First-principles data

B3LYP-D4/C-PCM gives the aqueous oxidation of the Ge-Si bond of Ge(SiH3)(OH)2-SiH3 (a cluster model of SiGe) by H2O2 (1 further explicit water, etchant at 1 mol/L, multistep oxidation) (remark: this method missed its lab check; ωB97M-V's barriers for Ge and SiGe are far above those from measured etch rates) a Gibbs free energy at 25 °C of the upper point relative to the lower point (points taken from the ωB97M-V barrier) of 96.4 kJ mol⁻¹.
ωB97M-V//PBE0-D3(BJ) predicts that the gas-phase reaction Si2H6 + HF → SiH3F + SiH4 (remark: not checked against measurements) has a ΔH(298 K) of reaction of -128.3 kJ mol⁻¹, a Gibbs free energy of reaction at 298 K and 1 bar of -127 kJ mol⁻¹, a Gibbs free energy of reaction at 500 K and 1 bar of -125 kJ mol⁻¹ and a Gibbs free energy of reaction at 700 K and 1 bar of -123 kJ mol⁻¹.
ωB97M-V/SMD//B3LYP-D4 predicts that F⁻-mediated splitting of Ge(SiH$_3$)(OH)$_2$-SiH$_3$ (SiGe model cluster) at its Ge–Si bond under aqueous conditions (6 additional explicit waters, etchant concentration 1 mol/L, associative mechanism, alternative to the lowest-energy path located) (remark: this method missed its lab check; rough, as a constrained structure stands in for a saddle; ωB97M-V's barriers for Ge and SiGe are far above those from measured etch rates) has a maximum Gibbs energy rise from the reactants or any minimum to a later transition state at 25 °C of 121.7 kJ mol⁻¹.
r²SCAN+rVV10 gives perovskite CaTiO$_3$:Zr (1 Zr_Ti per 8 f.u.) (stress-free, space group P1, pseudocubic axes a ≤ b ≤ c) (remark: this method missed its lab check; the cell is polar, so this may be a frozen ferroelectric's response) a wavenumber of the soft transverse optical phonon polarised along a of 84 cm⁻¹, a wavenumber of the soft transverse optical phonon polarised along b of 87 cm⁻¹, an ω$_{soft}$ (E ∥ c) of 84 cm⁻¹, an a-axis soft-mode contribution normalized to the a-axis ionic dielectric constant of 0.14, a relative weight of the soft mode in the phonon part of the permittivity (E ∥ b) of 0.30 and a soft-mode fraction of the ionic dielectric constant along c of 0.26.
DD-PBE0 on HSE06 geometries gives $\mathrm{N_{O}}$–$\mathrm{Al_{Zn}}$ in InGaZnO$_4$ (P2/m) (Ga and Zn ordered in rows, charge +1, spin 1/2, on the O site with 2 Ga and 2 Zn at a mean 2.03 Å, about Cs symmetry, nucleus: N with 1 Al at 1.91 Å and 2 Ga at 1.96 to 1.97 Å, part of the defect and with the most spin) a ¹⁴N isotropic hyperfine coupling constant of 30.4 MHz, an axial part b of the ¹⁴N hyperfine interaction (A∥ = a$_{iso}$ + 2b) of 39.4 MHz, a ¹⁴N quadrupole coupling constant e²qQ/h of 4.51 MHz and a site spin magnetisation (Voronoi-cell integration) of 0.845 electrons.
RPBE + transition-state theory with r²SCAN vibrations predicts that Al vacancy in IrAl (Pm-3m) (remark: the same calculation in r2SCAN missed its lab check on diffusion in compounds) has a base-10 logarithm of the defect diffusivity in cm²/s at 300 °C of -20.4.
r²SCAN+rVV10 gives a top Sn atom (originally bonded to 6 F) carrying 4 CH3 (the surface has 4 F fewer) on SnF4(001) (1.65 nm² cell) (remark: a state is an ion pair, not a neutral adsorbed molecule; a state may be metastable) a QTAIM charge of the Sn atom of 1.62 e, an overall QTAIM (Bader) charge of the ligands of -0.98 e, a displacement of the Sn atom away from the surface of 3.01 Å and a remaining surface coordination of the Sn atom, ligands excluded of 0.0.
r²SCAN+rVV10 predicts that the reaction SnCl4(g) + H* → SnCl3* + HCl(g) (exchange with a surface group; the two bonds swap partners) at a surface Si atom on hydrogen-passivated silicon (111) surface (simulation cell of area 1.15 nm²) (remark: other bonds change too) has a length of the newly formed Sn–Si bond in the product of 2.60 Å.
LAK on r²SCAN geometries gives an O atom (bonded to 1 In and 3 Ga; 3.35 Å from the defect) at interstitial H (charge +1; as a hydroxyl; nearest metals Ga at 2.4 Å, In at 2.4 Å, Zn at 2.5 Å, Ga at 2.6 Å and Ga at 2.9 Å) in In-Ga-Zn oxide (amorphous, 2:3:1 metal atomic ratio) (remark: such values missed their lab check; a learned potential made the glass) a ¹⁷O quadrupolar coupling constant C_Q of 3.36 MHz.
r²SCAN+rVV10 gives the reaction Ga* + 3 F* + 2 HCl(g) → Ga vacancy + GaFCl2(g) + 2 HF(g) at a top Ga atom (originally bonded to 3 F and 2 O) on β-Ga$_2$O$_3$(010) slab with a fluorinated surface holding 11.6 F per nm² (cell area 1.37 nm²) (remark: this method missed its lab check on which materials etch; the surface is metastable, as it has a lower form) an overall ΔE per removed atom of 4.17 eV.
r²SCAN+rVV10 predicts that the etch step (*N)2(*NH)Si(SH) + H2O(g) → (*N)2Si(OH)(SH)···*NH2 (H2O adding across the Si-N back bond (to *NH)) on β-Si$_3$N$_4$(0001) with a mixed termination of 6.0 NH$_2$ nm⁻² and 6.0 NH nm⁻² (in-plane cell area of 1.50 nm²) has a zero-point energy term ΔZPE in the reaction barrier from the adsorbed state of -0.08 eV, a ΔE$_{ZPE}$ of the transition state vs. separated reactants of 0.00 eV, a ZPE correction to E$_{ads}$ (before reaction) of 0.08 eV and a ΔZPE_rxn (separated reactants → product) of 0.16 eV.
optB88-vdW//rev-vdW-DF2 predicts that the reaction Rh(EtCp)(cod)(g) + 81/4 O2(g) → Rh(s) + 15 CO2(g) + 21/2 H2O(g) (cod: 1,5-cyclooctadiene) (remark: this method missed its lab check, putting depositions too far uphill) has a ΔE$_{el}$ for the reaction of -83.50 eV, a free energy change of the reaction at 200 °C, 1 bar of each gas of -85.81 eV, a free energy change of the reaction at 300 °C, 1 bar of each gas of -86.39 eV and a free energy change of the reaction at 400 °C, 1 bar of each gas of -86.97 eV.
HSE06-D3(BJ)//r²SCAN+rVV10 predicts that the etch step *HfF4 + *O + HF(g) + H2O(g) → *HfF4-F + *O-H + H2O(g) (HF splitting its H-F bond over HfF4 and O, with H2O as the proton's relay) on fluorinated monoclinic HfO2(-111), with 18.3 F per nm² (at a site where one Hf atom starts bonded to O at 1.96, O at 1.98, O at 2.22, F at 2.01, F at 2.05, F at 2.14, F at 2.34 Å, 1.31 nm² cell) (remark: not checked against measurements; a barrierless path may exist; a better way to the gas may need less; a higher saddle may lie on the way; a lower path may exist; no saddle was found; other bonds change too; the surface is metastable, as it has a lower form) has an E$_a$ from the initial state of the path of 2.47 eV.
transition-state theory on r²SCAN+rVV10 predicts that the reaction C3H9OSi* + H* → C3H10OSi at a full inhibitor layer of (dimethylamino)trimethylsilane (bound by SiMe3(NMe2) + H* → SiC3H9* + C2H7N; 2.8 per nm²) on amorphous SiO$_2$ with 4.1 OH per 100 Å² of surface (supercell area of 1.45 nm²) (remark: this method missed its lab check on layers' densities and losses; one patch of a glass that a learned potential made; the slab has a lower form; with estimated vibrations) has an activation energy from the local Arrhenius slope for gaseous product desorption at 250 °C of 0.57 eV, a log10 A (s⁻¹) for desorption of the gaseous product at 250 °C of 17.3 and a log10[k$_{des}$(product) (s⁻¹)] at 250 °C of 11.8.
r²SCAN + defect scattering theory predicts that $\mathrm{Al_{Ta}}$ in Ta (Im$\bar{3}$m) has a Δρ$_0$/c in the dilute limit of 5.53 μΩ cm per at.%.
B2GP-PLYP-D3(BJ)//ωB97X-D3(BJ) gives the gas-phase ion-pair formation e⁻ + MeNHNH2 → NHMe⁺ (rearranged) + NH2⁻ + e⁻ (parent molecule: methylhydrazine) (remark: not checked against measurements) a 0 K thermochemical limit for the reaction of 7.89 eV.